Computed values

| crystal | space group | system | functional | remark | result | experiment |
|---|---|---|---|---|---|---|
| HfNiAl | P6̄2m | iron substitutional on nickel (FeNi) (6-fold site), 1 in 9 | HSE06 | doubtful: it includes the strain energy of another functional's geometry | substitution energy 2.61 eV | - |
| Sr₄RhAg | - | (010) film, about 14 Å thick (on the ordered crystal's own axes), with La for the outermost Sr | r²SCAN | - | work function 2.85 eV | - |
| CsRbCa₂H₆ | Fm3̄m | - | HSEsol | - | transverse speed of sound in a polycrystal 2.782 km/s; elastic Debye temperature 345.5 K | - |
| HfFeIn₅ | Pmmm | - | r²SCAN | - | density of states within about 0.4 eV of the Fermi level 0.469 states/eV per atom; largest spin moment on one atom 2.469 μB | - |
| Ir2RhSn4 | P1 | - | PBEsol | - | volume 19.7 Å³ per atom | - |
| BaCaNi | P2₁/m | - | r²SCAN | - | volume 35.3 Å³ per atom | - |
| Mn2FeNi | I-4m2 | - | PBEsol | doubtful | volume 10.7 Å³ per atom | - |
| Ca₂Pd₂Bi | C2/c | - | MACE-MPA-0 (machine-learned potential) | - | bulk modulus 49 GPa | - |
| Nb₂V₃Fe | P6₃/mmc | - | PBEsol | - | volume 14.2 Å³ per atom | - |
| Mn₂Au₃Al | P4mm | neutral aluminum monovacancy (VAl), 24-atom cell, from the pure elements | r²SCAN | - | formation energy 0.71 eV | - |
| Al₂₇Cu₂Ni₁₆ | Cm | middle pair | HISS | - | density of states within about 0.4 eV of the Fermi level 0.189 states/eV per atom | - |
| ScTiSnN | P6₃mc | - | MACE-MPA-0 (machine-learned potential) | - | volume 15.7 Å³ per atom | - |
| Ga₅Al₇ | C2/m | - | r²SCAN+D4 | - | density of states within about 0.4 eV of the Fermi level 0.397 states/eV per atom | - |
| La₂Pt₄AuSn₃ | P4̄m2 | - | PBEsol | - | lattice constant a 4.239 Å; lattice constant c 12.01 Å | - |
| Co₄PdSe₈ | I4̄m2 | neutral selenium-on-cobalt antisite (SeCo), 26-atom cell, from the pure elements | MACE-MPA-0 (machine-learned potential) | - | formation energy 1.30 eV | - |
| tetragonal silver indium selenide | - | arsenic substitutional on selenium (AsSe), 1 in 20 | r²SCAN | - | lattice constant a 6.153 Å; lattice constant c 11.84 Å; mean distance from the doped site to its 4 nearest neighbours 2.580 Å; change in volume per atom -0.217 % | - |
| CsCl-type VTc | - | (110) facet, 8.5 Å film | r²SCAN | - | density of states within about 0.2 eV of the Fermi level 0.821 states/eV per atom | - |
| Pd₂Si (palladium silicide) | P4/nmm | (100) facet, 9.3 Å film | TM | - | theoretical band gap 0.00 eV | bulk Pd2Si (P-62m): band gap 0 eV (a metal, no gap) |
| Mo₂Co₃NiSi₆ | Pm | - | MACE-MPA-0 (machine-learned potential) | - | formation energy -0.29 eV per atom | - |
| Co₃AgCu₃ | P6₃mc | manganese substitutional on copper (MnCu) (site 1 of 3), 16.7% Mn | PBEsol | - | lattice constant a 2.542 Å; lattice constant c 29.25 Å; mean distance from the doped site to its 12 nearest neighbours 2.486 Å; change in volume per atom -0.946 % | - |
| MgRh₂Si | P4/mmm | neutral magnesium monovacancy (VMg), 32-atom cell | HSEsol | - | density of states within about 0.4 eV of the Fermi level 0.215 states/eV per atom | - |
| Sc₂ZnAl₂ | P4/mbm | (100) facet, 6.5 Å film | SG4 | - | density of states within about 0.2 eV of the Fermi level 0.962 states/eV per atom | - |
| Ti₄C₃O | R3̄m | neutral nitrogen in an interstitial position (Nᵢ), 32-atom cell | PBEsol | - | density of states within about 0.4 eV of the Fermi level 0.317 states/eV per atom | - |
| Zr₃TiWSi₃ | P6̄c2 | niobium substitutional on titanium (NbTi), 1 in 4 | mBEEF | - | density of states within about 0.4 eV of the Fermi level 0.558 states/eV per atom | - |